Computed values

Crystal	Symmetry	Case	Theory	Remark	Result	measured
diamond cubic Si	-	point defect Mo(Si), in its lowest form at each charge	DD-r2SCAN	-	acceptor level (0/−1) above E_v 1.08 eV; pressure coefficient of the energy separation from the VBM up to the (0/-1) level -12 meV/GPa; pressure derivative of the (0/-1) level depth below the conduction-band minimum -5 meV/GPa	Si (Fd-3m): defect level above the valence band = 0.3 eV (for Mo, acceptor)
rutile MgF₂	P4₂/mnm	point defect Ge(Mg)	G₀W₀@r2SCAN + r2SCAN relaxation energies	the host's gap may be too narrow; not converged with the cell's size; not checked against measurements	acceptor level (0/−1) above E_v 11.20 eV	-
Re on Mo's site in free-standing monolayer MoS2 (2H) under 2% biaxial compression	-	-	HSE	such values missed their lab check	donor level (+1/0) above E_v 1.66 eV; donor level (+1/0) below E_c 0.84 eV; (+1/0) charge transition level relative to the vacuum level -4.62 eV	-
wurtzite GaN	P63mc	Na on Ga's site, in its lowest form at each charge	HSE	not checked against measurements	double acceptor level (−1/−2) above E_v 1.30 eV; pressure coefficient of the energy separation from the VBM up to the (-1/-2) level 0 meV/GPa; pressure derivative of the (-1/-2) level depth below the conduction-band minimum 38 meV/GPa	-
cross-layer N_TeV_Te complex in suspended monolayer 2H-MoTe₂	-	-	r2SCAN+rVV10 with spin–orbit coupling	such values missed their lab check	donor level (+1/0) above E_v 0.21 eV; donor level (+1/0) below E_c 0.83 eV; (+1/0) charge transition level relative to the vacuum level -4.73 eV; acceptor level (0/−1) above E_v 0.84 eV; acceptor level (0/−1) below E_c 0.20 eV; (0/-1) charge transition level relative to the vacuum level -4.11 eV	-
4H-SiC	P63mc	Re on C's site, on the 2a site with 4 Si neighbours at a mean 1.89 Å	DD-RSH-CAM	spin-orbit coupling matters here, and is left out; less sure for a partly filled d or f shell	donor level (+1/0) above E_v 1.93 eV; donor level (+1/0) below E_c 1.41 eV; acceptor level (0/−1) above E_v 2.54 eV; acceptor level (0/−1) below E_c 0.80 eV	-
HfZrO₄	P1̄	point defect Asᵢ, an ordered alloy	r2SCAN with HSE06 band edges	a lower state may be missing; an unsure finite-size correction; the host's gap may be too narrow	transition level (+5/+3) above E_v 1.18 eV; transition level (+5/+3) below E_c 4.20 eV	-
β-Ga2O3	C2/m	Mg on Ga's site, on the Ga site with 6 O neighbours at a mean 2.00 Å, net spin 1 μB at charge 0 and 0 μB at charge -1	HSE	this level is far from its measurements	acceptor level (0/−1) above E_v 0.79 eV; acceptor level (0/−1) below E_c 3.41 eV	Ga2O3 (β, C2/m): defect level above the valence band = 1.1 eV (single crystal, for Mg, acceptor (0/-), level assumed equal to activation energy, resistivity activation energy), defect level above the valence band = 1.05 eV (for Mg, acceptor, peak specific to Mg doping, approximate, PICTS)